Simulation summary

ordered Ba0.5Sr0.5O2 (space group C2/m) | HSE06 | computed least direct gap 4.71 eV
BaCuBr3 (space group Pnma) | HSE06 | computed least direct gap 3.59 eV
Ag2MgGeS4 (space group Pc) | HSE06 | computed least direct gap 2.57 eV | computed band gap with spin-orbit coupling 2.56 eV
ScInTe3 (space group Cmc21) | HSE06 | computed least direct gap 1.38 eV | computed band gap with spin-orbit coupling 0.96 eV
Na2Cu4S3 (space group C2/m) | HSE06 | computed least direct gap 0.78 eV
chromatite (CaCrO4) | HSE06 | computed least direct gap 3.68 eV
Ti5Nb2O14 (space group P42/mnm) | HSE06 | computed least direct gap 0.08 eV
SnSb4Se7 (space group P-3m1) | HSE06+D3 | computed least direct gap 0.06 eV | computed band gap with spin-orbit coupling 0.08 eV | density 6.28 g/cm³ | energy above competing phases 26 meV/atom